With r2SCAN with HSE06 band edges, we obtain for I replacing Se (I<sub>Se</sub>) in pyrite-type MgSe<sub>2</sub> a (+/0) donor level above the valence band of 0.94 eV, a (+/0) donor level below the conduction band of 1.70 eV, a (0/-) acceptor level above the valence band of 1.66 eV and a (0/-) acceptor level below the conduction band of 0.97 eV.
Calculations on a missing H atom (v<sub>H</sub>) in orthorhombic C<sub>2</sub>H<sub>6</sub>O<sub>2</sub> [P2<sub>1</sub>2<sub>1</sub>2<sub>1</sub>, No. 19] (site at 0.12 0.12 0.32, multiplicity 4, Wyckoff letter a) with r2SCAN+rVV10 with HSE06 band edges yield a (+/0) donor level above the valence band of 3.31 eV, a (+/0) donor level below the conduction band of 4.12 eV, a (0/-) acceptor level above the valence band of 5.47 eV and a (0/-) acceptor level below the conduction band of 1.96 eV.
Calculations on Er replacing Sb (Er<sub>Sb</sub>) in orthorhombic antimony triselenide [Pnma, No. 62] (4c site (0.03, 0.25, 0.24)) with r2SCAN+rVV10 with HSE06 band edges (remark: The perfect crystal gains by a distortion that a defect or a carrier set off in another calculation, so it is probably unstable at 0 K, and these numbers are for the undistorted form; 4f levels left out) yield a (+/0) donor level above the valence band of 0.10 eV and a (+/0) donor level below the conduction band of 0.78 eV.
With HSE06, we obtain for Sb replacing Sn (Sb<sub>Sn</sub>) in LiNbO3-type zinc metastannate [R3c, No. 161] a (+/0) donor level above the valence band of 3.13 eV and a (+/0) donor level below the conduction band of 0.01 eV.
Calculations on interstitial Nd in NdOCl [P4/nmm] with DD-RSH-CAM (remark: 4f levels left out) yield a (3+/2+) triple donor level above the valence band of 4.35 eV, a (3+/2+) triple donor level below the conduction band of 2.89 eV, a (2+/+) double donor level above the valence band of 4.46 eV, a (2+/+) double donor level below the conduction band of 2.78 eV, a (+/0) donor level above the valence band of 5.56 eV and a (+/0) donor level below the conduction band of 1.68 eV.
Calculations on S on N's site in Sr2NF [Fd-3m] with r2SCAN with HSE06 band edges yield a (+/0) donor level above the valence band of 2.44 eV and a (+/0) donor level below the conduction band of 0.01 eV.
With DD-RSH-CAM, we obtain for Pb replacing Bi (Pb<sub>Bi</sub>) in triclinic Bi<sub>4</sub>V<sub>2</sub>O<sub>11</sub> [P-1, No. 2] (site multiplicity 2, Wyckoff letter i, coordinates 0.26, 0.09, 0.35) a (+/-) transition level above the valence band of 1.55 eV and a (+/-) transition level below the conduction band of 2.50 eV.
With HSE06, we obtain for Si on B's site in calcite-type ScBO3 [R-3c] a (+/0) donor level above the valence band of 4.95 eV, a (+/0) donor level below the conduction band of 1.35 eV, a (0/-) acceptor level above the valence band of 4.97 eV and a (0/-) acceptor level below the conduction band of 1.33 eV.
With r2SCAN with HSE06 band edges, we obtain for Cr replacing Pd (Cr<sub>Pd</sub>) in monoclinic BaPd(PO<sub>4</sub>)<sub>2</sub> [C2/m, No. 12] (remark: further charges may be stable) a (+/0) donor level above the valence band of 0.90 eV, a (+/0) donor level below the conduction band of 1.70 eV, a (0/-) acceptor level above the valence band of 1.91 eV and a (0/-) acceptor level below the conduction band of 0.69 eV.
Calculations on Tm replacing Sr (Tm<sub>Sr</sub>) in tetragonal SrCu<sub>2</sub>O<sub>2</sub> [I4<sub>1</sub>/amd, No. 141] with r2SCAN with HSE06 band edges (remark: 4f levels left out) yield a (+/-) transition level above the valence band of 3.04 eV and a (+/-) transition level below the conduction band of 0.15 eV.
With HSE06, we obtain for a missing O atom (v<sub>O</sub>) in β-bismuth tetratitanate (site multiplicity 4, Wyckoff letter i, coordinates 0.06, 0, 0.67) (remark: further charges may be stable; By its imaginary polar vibration the perfect crystal would distort at 0 K, and these numbers are for the undistorted form) a (2+/0) transition level above the valence band of 2.97 eV and a (2+/0) transition level below the conduction band of 0.56 eV.
With HSE06, we obtain for the Hf-C pair (Hf<sub>Si</sub>–C<sub>O</sub>) in α-quartz silica [P3<sub>2</sub>21, No. 154] (remark: C_O–Hf_Si(+2) may not be converged; C_O–Hf_Si(+1) may not be converged; the host may rearrange around C_O–Hf_Si(+1); the host may rearrange around C_O–Hf_Si(+2)) a (2+/+) double donor level above the valence band of 2.45 eV and a (2+/+) double donor level below the conduction band of 5.33 eV.
With r2SCAN with HSE06 band edges, we obtain for C replacing P (C<sub>P</sub>) in monoclinic KSi<sub>2</sub>P<sub>3</sub> [C2/c, No. 15] (8f site at (0.15, 0.32, 0.82)) (remark: further charges may be stable) a (0/-) acceptor level above the valence band of 0.79 eV and a (0/-) acceptor level below the conduction band of 0.89 eV.
With DD-RSH-CAM, we obtain for interstitial Sc (Sc<sub>i</sub>) in monoclinic YSc<sub>5</sub>N<sub>6</sub> [C2/m, No. 12] (remark: further charges may be stable) a (3+/2+) triple donor level above the valence band of 0.97 eV, a (3+/2+) triple donor level below the conduction band of 0.00 eV, a (2+/+) double donor level above the valence band of 0.97 eV, a (2+/+) double donor level below the conduction band of 0.00 eV, a (+/0) donor level above the valence band of 0.97 eV and a (+/0) donor level below the conduction band of 0.00 eV.
With HSE06, we obtain for the C-Al pair (C<sub>i</sub>–Al<sub>Si</sub>) in 4H-silicon carbide a (3+/+) transition level above the valence band of 0.13 eV, a (3+/+) transition level below the conduction band of 3.01 eV, a (+/0) donor level above the valence band of 1.50 eV, a (+/0) donor level below the conduction band of 1.64 eV, a (0/-) acceptor level above the valence band of 2.03 eV and a (0/-) acceptor level below the conduction band of 1.11 eV.
With DD-RSH-CAM, we obtain for a missing As atom (v<sub>As</sub>) in trigonal SrZn<sub>2</sub>As<sub>2</sub> [P-3m1, No. 164] (remark: further charges may be stable) a (+/2-) transition level above the valence band of 1.15 eV and a (+/2-) transition level below the conduction band of 0.17 eV.